{"formula": "Fe5Mn", "sg": "P-3m1", "xc": "PBE", "formation energy [eV per atom]": 0.1}